Simulation summary

| crystal | space group | system | experimental value | theory | remark | specific surface energy [J m⁻²] |
|---|---|---|---|---|---|---|
| CoNiCuAl3(010) | Amm2, No. 38 | 4.1 Å film | - | SevenNet-l3i5 (machine-learned potential) | - | 1.38 |
| L10 AuCu | P4/mmm | (110) surface, 12.3 Å film | - | EAM (force field) | - | 1.42 |
| CdIn | Cmmm | (010) surface, 18.9 Å film | - | GGA-PBE | - | 0.35 |
| ordered Zr0.25Ti0.75(0001) | P63/mmc, No. 194 | 7.0 Å film | - | rev-vdW-DF2 | doubtful: it includes the strain energy of another functional's geometry | 2.04 |
| Cd2AsBr | P3m1 | (11-20) surface, 9.0 Å film | - | GGA-PBEsol | doubtful: it includes the strain energy of another functional's geometry | 0.22 |
| NiCuAl2(110) | P4/mmm, No. 123 | 4.1 Å film | - | DFT-LDA | doubtful: it includes the strain energy of another functional's geometry | 1.66 |
| ZrPtSi2(100) | Pmn21, No. 31 | 8.1 Å film | - | DFT-LDA | - | 1.46 |
| SiO2(010) | Pna21, No. 33 | 7.1 Å film | SiO2 (amorphous): mean surface energy 0.26 J/m² (296 K, total surface energy (enthalpy), heat of solution) | SevenNet-l3i5 (machine-learned potential) | - | 1.89 |